Simulation summary

Ni₃Mg₂Si Laves phase, -3% uniaxial strain along [0001] | DFT (PBEsol) | DOS near E_F (about ±0.2 eV) 0.350 states/eV per atom | energy relative to the unstrained structure 9.335 meV atom⁻¹ | uniaxial tensile stress (negative in compression) -7.747 GPa
Hg₅MgS₃Te₃ [P3m1] | hybrid DFT (HSE06) (remark: doubtful: it includes the strain energy of another functional's geometry) | E_form -0.35 eV atom⁻¹
Ag₅Pt [P6̄2m] | MACE-MPA-0 (machine-learned potential) | E_form 0.00 eV atom⁻¹
Al₂Ir₃Ta [P4/mmm] | hybrid DFT (HSE06) (remark: doubtful: it includes the strain energy of another functional's geometry) | E_form -1.09 eV atom⁻¹
2H-YCuO2 [P63/mmc] | DFT (PBEsol) | volume per atom 15.1 Å3/atom
corundum-type V₂O₃ [R3̄c], +1% uniaxial strain along [11-20] | hybrid DFT (HSE06) (remark: doubtful) | calculated band gap 0.69 eV [experiment: unstrained V2O3 (phase not stated): band gap 0.6 eV (approximate, insulating phase below about 150 K)]
LuLiCl₄ [I4₁/a] | DFT-LDA | volume per atom 20.3 Å3/atom
LiF₂H [R3̄m], +4.5% biaxial strain in the (11-20) plane, other dimensions held | DFT (PBEsol) | calculated band gap 7.65 eV